Computed values

Compound, Method, Remark, Result
"amorphous Al₂O₃ with a largely disordered Tc₃Ba metal gate, interfacial oxygen 7 nm⁻²", r²SCAN with HSE06 band edges, a learned potential made the glass; doubtful, φBp 5.117 eV
film of InPO₄ (112) (Cmcm) on AlP (110) (F4̄3m), r²SCAN+rVV10 with HSE06 band edges, -, valence band offset Ev(InPO₄) − Ev(AlP) -2.58 eV; conduction band offset Ec(InPO₄) − Ec(AlP) -0.32 eV
TiO₂ (110) (P4₂/mnm) grown on CdTe (110) (F4̄3m), r²SCAN+rVV10, -, work of separation (WoS) 0.56 J/m²; shortest interatomic distance across the interface 2.36 Å; interface dipole 0.09 eV
YSi (010) (Cmcm) grown on LiO (101̄0) (P6₃/mmc), r²SCAN+rVV10, this method failed a lab check: work of separation, work of separation (WoS) 4.16 J/m²